Calculations on Cu3In4Sn (space group P4mm) with LDA (remark: doubtful) yield an average DOS within approximately ±0.2 eV of the Fermi level of 0.433 states/eV per atom. With PBE, we obtain for Hf3VC2N2 (space group P3m1) (on the lattice of Nb3VC2N2) an average DOS within approximately ±0.2 eV of the Fermi level of 0.692 states/eV per atom. Calculations on Ni2InBi (space group P4mm) (at 8 GPa) with PBE yield an average DOS within approximately ±0.2 eV of the Fermi level of 0.424 states/eV per atom and a Fermi velocity averaged over the Fermi surface of 5.159 10⁵ m/s. Calculations on Ag2PdSn (space group Pm) (-1.5% biaxial strain in the (100) plane) with WC yield an average DOS within approximately ±0.2 eV of the Fermi level of 0.346 states/eV per atom. With LDA, we obtain for AlB2-type VB2 (space group P6/mmm) (-3% biaxial strain in the (0001) plane, other dimensions held) an average DOS within approximately ±0.2 eV of the Fermi level of 0.407 states/eV per atom and a Fermi velocity averaged over the Fermi surface of 4.992 10⁵ m/s. Calculations on Co3NiAl2 (space group Amm2) with PBEsol yield an average DOS within approximately ±0.2 eV of the Fermi level of 0.979 states/eV per atom, a spin polarisation in the vicinity of the Fermi level of -62.98 % and a largest single-site spin moment (m_max) of 1.555 Bohr magnetons. With r2SCAN, we obtain for TiMoN2 (space group P-6m2) an average DOS within approximately ±0.2 eV of the Fermi level of 0.272 states/eV per atom and a Fermi velocity averaged over the Fermi surface of 2.218 10⁵ m/s. With PBEsol, we obtain for PtAl4 (space group Ccce) an average DOS within approximately ±0.2 eV of the Fermi level of 0.363 states/eV per atom. Calculations on VPBr (space group P-6m2) (on the lattice of TaPBr) with LDA yield an average DOS within approximately ±0.2 eV of the Fermi level of 1.015 states/eV per atom. With r2SCAN+rVV10, we obtain for Pb2ZrNbO6 (space group P4mm) (+2.4% biaxial strain in the (001) plane, other dimensions held) an average DOS within approximately ±0.2 eV of the Fermi level of 0.257 states/eV per atom. Calculations on Ni3Ga2Sb2 (space group C2/m) (+3% uniaxial strain along [100], other dimensions held) with PBE yield an average DOS within approximately ±0.2 eV of the Fermi level of 0.470 states/eV per atom, a strain energy Es of 6.416 meV per atom and a tension-positive uniaxial stress of 4.054 GPa. With WC, we obtain for RuCoPtNi (space group Pmmm) an average DOS within approximately ±0.2 eV of the Fermi level of 1.573 states/eV per atom, a Fermi velocity averaged over the Fermi surface of 2.676 10⁵ m/s, a spin polarisation in the vicinity of the Fermi level of -4.73 % and a largest single-site spin moment (m_max) of 1.567 Bohr magnetons. With PBE, we obtain for C40 VSi2 (space group P6222) (+2% biaxial strain in the (0001) plane) an average DOS within approximately ±0.2 eV of the Fermi level of 0.562 states/eV per atom. Calculations on Cu2HgSiO4 (space group P-3m1) with PBE (remark: doubtful) yield an average DOS within approximately ±0.2 eV of the Fermi level of 0.395 states/eV per atom. Calculations on La3InC (space group Pm-3m) with r2SCAN yield an average DOS within approximately ±0.2 eV of the Fermi level of 0.572 states/eV per atom. Calculations on Ti2Au3In3 (space group Amm2) (at 1.5 GPa) with PBEsol yield an average DOS within approximately ±0.2 eV of the Fermi level of 0.648 states/eV per atom. Calculations on LuNi2B2C (space group I4/mmm) with rSCAN yield an average DOS within approximately ±0.2 eV of the Fermi level of 0.486 states/eV per atom. With SCAN, we obtain for PtNi3Si4 (space group Pm) (-0.5% biaxial strain in the (001) plane) an average DOS within approximately ±0.2 eV of the Fermi level of 0.276 states/eV per atom. With rev-vdW-DF2, we obtain for Cd4SSe2Te (space group P4mm) an average DOS within approximately ±0.2 eV of the Fermi level of 0.188 states/eV per atom. Calculations on Hf3S2Se2Te2 (space group C2/m) with r2SCAN+rVV10 (remark: doubtful) yield an average DOS within approximately ±0.2 eV of the Fermi level of 0.049 states/eV per atom. Calculations on YHfRu2 (space group P4/mmm) (on the lattice of ScHfRu2) with PBEsol yield an average DOS within approximately ±0.2 eV of the Fermi level of 0.360 states/eV per atom and a Fermi velocity averaged over the Fermi surface of 7.476 10⁵ m/s. Calculations on In2NAs (space group P-4m2) with PBEsol (remark: doubtful) yield an average DOS within approximately ±0.2 eV of the Fermi level of 0.144 states/eV per atom. Calculations on GaSi3 (space group Fm-3m) with PBE (remark: doubtful) yield an average DOS within approximately ±0.2 eV of the Fermi level of 0.483 states/eV per atom and a Fermi velocity averaged over the Fermi surface of 12.26 10⁵ m/s. With BLYP, we obtain for ZrSi3C2Ge2 (space group R3m) (at 8 GPa) an average DOS within approximately ±0.2 eV of the Fermi level of 0.354 states/eV per atom. With AM05, we obtain for ordered Hf0.75Ti0.25N (space group Pm-3m) (+0.5% uniaxial strain along [111]) an average DOS within approximately ±0.2 eV of the Fermi level of 0.383 states/eV per atom. Calculations on CoCu (space group P-6m2) (-1% uniaxial strain along [11-20]) with r2SCAN yield an average DOS within approximately ±0.2 eV of the Fermi level of 0.576 states/eV per atom, a Fermi velocity averaged over the Fermi surface of 4.910 10⁵ m/s, a spin polarisation in the vicinity of the Fermi level of -53.79 % and a largest single-site spin moment (m_max) of 1.979 Bohr magnetons. With r2SCAN, we obtain for Y2Fe2AlSb (space group Amm2) an average DOS within approximately ±0.2 eV of the Fermi level of 0.700 states/eV per atom, a spin polarisation in the vicinity of the Fermi level of 3.41 % and a largest single-site spin moment (m_max) of 2.697 Bohr magnetons. With LDA, we obtain for CdSnN2 (space group R3m) (on the lattice of ZnSnN2) an average DOS within approximately ±0.2 eV of the Fermi level of 0.135 states/eV per atom. Calculations on BaAu5 (space group P6/mmm) with r2SCAN yield an average DOS within approximately ±0.2 eV of the Fermi level of 0.457 states/eV per atom. With LDA, we obtain for Y2Ni3AsCl (space group R3m) an average DOS within approximately ±0.2 eV of the Fermi level of 0.597 states/eV per atom. With PBEsol+SOC, we obtain for WSiC2 (space group P3m1) (+1.5% biaxial strain in the (0001) plane) an average DOS within approximately ±0.2 eV of the Fermi level of 0.254 states/eV per atom and a Fermi velocity averaged over the Fermi surface of 4.566 10⁵ m/s. With PBEsol, we obtain for Ba2TaOsO6 (space group P4/mmm) an average DOS within approximately ±0.2 eV of the Fermi level of 0.389 states/eV per atom.